Simulation summary

a single Rh adatom at an A step (with a square microfacet), with Mg in every second site of its edge, of Rh(111); transition-state theory on RPBE with PBEsol's prefactor (remark: the same calculation in r2SCAN+rVV10 missed its lab check on barriers; the adatom is metastable, as it's lower once it enters or rearranges the surface; the added element's arrangement is assumed); rate per path of hopping on the terrace (25 °C): 3.3e+09 s⁻¹; rate per path of hopping on the terrace (100 °C): 1.2e+10 s⁻¹; rate per path of hopping on the terrace (250 °C): 5.5e+10 s⁻¹
single adatom of Mo at a step of type A (square microfacet) on Ru(0001); transition-state theory on PBEsol (remark: the same calculation in r2SCAN+rVV10 missed its lab check on barriers); rate per path of hopping on the terrace (25 °C): 360 s⁻¹; rate per path of hopping on the terrace (100 °C): 35000 s⁻¹; rate per path of hopping on the terrace (250 °C): 6.6e+06 s⁻¹; rate per path of hopping on the terrace (400 °C): 1.2e+08 s⁻¹
single Cu adatom at a triangular-microfacet step edge (B step) on the (111) face of Au; transition-state theory on PBEsol with r²SCAN+rVV10's prefactor (remark: the same calculation in r2SCAN+rVV10 missed its lab check on barriers; only a scale, as the barrier is under 3 kT); rate per path of hopping on the terrace (250 °C): 1.5e+11 s⁻¹; rate per path of hopping on the terrace (400 °C): 2.8e+11 s⁻¹
a single Au adatom at an A step (with a square microfacet) of Co(0001); transition-state theory on RPBE (remark: the same calculation in r2SCAN+rVV10 missed its lab check on barriers; only a scale, as the barrier is under 3 kT); rate per path of hopping on the terrace (100 °C): 8e+10 s⁻¹; rate per path of hopping on the terrace (250 °C): 1.6e+11 s⁻¹; rate per path of hopping on the terrace (400 °C): 2.4e+11 s⁻¹